- 3C-SiC, P$_{Si}$–B$_{C}$ pair, 3C, Q = 0 e, C3v geometry: DFT (r2SCAN) average distance between the defect P atom and 3 neighboring C atoms 1.841 Å, length of the defect's B-P bond 1.847 Å, total spin moment m$_{spin}$ 0 μB